First-principles data

Within r2SCAN shifted to the HSE06 gap, SrK2F4 in Pbam, #55 is found to have a static refractive index n(0) of 1.40, a high-frequency dielectric constant ε∞ of 1.96, a refractive index at a wavelength of 589 nm of 1.41, a birefringence Δn at long wavelengths of 0.007, a Δn(589 nm) of 0.007 and an Abbe number of 100. Within HSE, WTlAsO6 in Ima2, #46 is found to have a calculated band-gap energy of 3.7 eV. Cu2Bi5K3S10 in Pnnm, #58 was studied in HSE, where its calculated Eg^dir equals 1.58 eV, its calculated Eg (with SOC) equals 1.12 eV and its calculated lowest direct bandgap including spin-orbit interaction equals 1.12 eV. C12H14N6Ni in P-1, #2 was studied in HSE, where its calculated band-gap energy equals 4.5 eV. Ag4Au7Ga in P-1 was studied in r²SCAN, where its NN Au–Ga separation equals 2.55 angstrom, its smallest gold–gold separation d_min equals 2.80 angstrom and its NN Ag–Au separation equals 2.81 angstrom. AlZn11Zr in C2/m, #12 was studied in r²SCAN, where its unscreened Drude plasma frequency ħω_p equals 4.90 eV, its smallest principal Drude plasma energy ħω_p equals 4.64 eV, its energy of the lowest-lying plasmon equals 13.44 eV, its fraction of incident sunlight absorbed by an opaque specimen equals 37 %, its visible light transmission (VLT) through a 10 nm film equals 10 % and its width of the hyperbolic frequency range equals 0.00 eV. PaY3Tl4Te8 in R-3m, #166 was studied in r2SCAN+rVV10, where its main component Vzz of the EFG tensor at Y equals -0.59 ×10²¹ V/m² and its EFG asymmetry parameter η at the Y site equals 0.10. Within HSE, UAgNa2Cl8 in P2/m, #10 is found to have a calculated band-gap energy of 1.7 eV. PtYBa in P4/nmm, #129 was studied in r²SCAN, where its average Bader charge of Ba equals 0.98 e, its average Bader charge of Y equals 1.50 e and its average Bader charge of Pt equals -2.48 e. Within r²SCAN, ScCu6Al6 in Immm is found to have a calculated band-gap energy of 0.0 eV. CsK2CeBr8 in P2/m was studied in r2SCAN+rVV10, where its V/N equals 34 A^3/atom. Within r2SCAN+rVV10, AgRb2Br2Cl2 in Pmm2, #25 is found to have an avg. Bader vol. (Rb) of 27.4 Å³, an avg. Bader vol. (Ag) of 23.4 Å³, an avg. Bader vol. (Br) of 39.2 Å³ and an avg. Bader vol. (Cl) of 33.4 Å³. NiCu2F8 in P2_1/c, #14 was studied in r2SCAN+U, where its effective mass of electrons at an angle of 29° to [101] equals 1.1 m_e, its effective mass of electrons at an angle of 9° to [10−1] equals 1.9 m_e and its electron effective mass along [010] equals 39 m_e. Within r²SCAN, ZnCdLiF6 in P4_2nm, #102 is found to have a ρλ figure of merit along the worst transport axis of 572 ×10⁻¹⁶ Ω m² and a degree of spin polarization of the current of -100 %. CoSrF6 in R-3, #148 was studied in r2SCAN+U, where its μ0M equals 0.11 T. Within r²SCAN, Mg5Ag in R32 is found to have an unscreened Drude plasma frequency ħω_p of 6.27 eV, a smallest principal Drude plasma energy ħω_p of 6.07 eV, an energy of the lowest-lying plasmon of 10.76 eV, a plasmonic quality factor −ε1/ε2 at 633 nm of 2.1, a fraction of incident sunlight absorbed by an opaque specimen of 17 % and a visible light transmission (VLT) through a 10 nm film of 18 %. Within r2SCAN shifted to the HSE06 gap, Zn2CaTeO6 in R3, #146 is found to have a no(589 nm) of 1.93 and a refractive index at 589 nm for light polarized along c of 1.90. Li2P3 in C2/m, #12 was studied in HSE, where its calculated band-gap energy equals 1.5 eV. NbZr in Pmmn, #59 was studied in r²SCAN, where its unscreened Drude plasma frequency ħω_p equals 4.57 eV, its smallest principal Drude plasma energy ħω_p equals 3.66 eV, its energy of the lowest-lying plasmon equals 12.45 eV, its plasmonic quality factor −ε1/ε2 at 633 nm equals 0.35, its fraction of incident sunlight absorbed by an opaque specimen equals 34 % and its visible light transmission (VLT) through a 10 nm film equals 23 %. TaFeLi4O6 in C2, #5 was studied in r2SCAN+U shifted to the HSE06 gap, where its refractive index n for 589 nm light polarised normal to (001) equals 1.96, its principal refractive index at 589 nm (3° from b) equals 2.05 and its n(589 nm) at 3° from the a axis equals 2.06. Within r²SCAN, ReBe22 in Fd-3m is found to have a heat of formation of -0.1 eV/atom. Within r²SCAN, Ga6FeTb4Ge6 in Im-3m, #229 is found to have an avg. Bader vol. (Tb) of 16.7 Å³, an avg. Bader vol. (Fe) of 13.5 Å³, an avg. Bader vol. (Ga) of 18.1 Å³ and an avg. Bader vol. (Ge) of 21.4 Å³. Within r2SCAN+rVV10, Tl8SI3Cl3 in R-3m, #166 is found to have a V/N of 38 A^3/atom. Within r2SCAN+U, cobalt(IV) oxide in C2/m, #12 is found to have an average electron effective mass of 9.50 m_e. Within r²SCAN, SnIn2Au4Sb in Fmmm, #69 is found to have a heat of formation of -0.1 eV/atom. Within r2SCAN shifted to the HSE06 gap, KYSe2O6 in Pnma, #62 is found to have a static refractive index n(0) of 1.75, a high-frequency dielectric constant ε∞ of 3.06, a refractive index at a wavelength of 589 nm of 1.78, a birefringence Δn at long wavelengths of 0.104, a Δn(589 nm) of 0.112 and an Abbe number of 40. Within r2SCAN+rVV10, Bi2La2Sr in P4/mbm, #127 is found to have a free-carrier plasma frequency of 1.11 eV, a root-mean-square Fermi velocity of 2.46 ×10⁵ m/s, a ρλ of 101 ×10⁻¹⁶ Ω m², a lowest Drude plasma frequency of 1.08 eV, a maximum plasma frequency of 1.13 eV and a product of bulk resistivity and mean free path (ρ0λ) along the optimal axis of 96.7 ×10⁻¹⁶ Ω m². Within r2SCAN+U, NiFeP2O8 in R3, #146 is found to have a stiffness coefficient c15 of 0.8 GPa. Within r²SCAN, Pd5Sb2Te2 in C2/m, #12 is found to have an ε1 at 633 nm of -11 and an imaginary part of the dielectric function at 633 nm of 17. Al2Ti4CN in P-3m1, #164 was studied in r²SCAN, where its heat of formation equals -1.0 eV/atom. Within r2SCAN+U+rVV10, YbCoO2H2Cl2 in Pm, #6 is found to have a 2p orbital population per O atom (occupied states) of 5.0, an occupied O 2p band center relative to the Fermi level of -6.28 eV, a 1s orbital population per H atom (occupied states) of 0.3, an occupied H 1s band center relative to the Fermi level of -8.87 eV, a 3p orbital population per Cl atom (occupied states) of 5.5 and an occupied Cl 3p band center relative to the Fermi level of -5.22 eV. Within r²SCAN, V3C in Pnma, #62 is found to have a free-carrier plasma frequency of 2.66 eV, a root-mean-square Fermi velocity of 1.90 ×10⁵ m/s, a ρλ of 14.1 ×10⁻¹⁶ Ω m², a lowest Drude plasma frequency of 1.95 eV, a maximum plasma frequency of 3.22 eV and a product of bulk resistivity and mean free path (ρ0λ) along the optimal axis of 9.86 ×10⁻¹⁶ Ω m².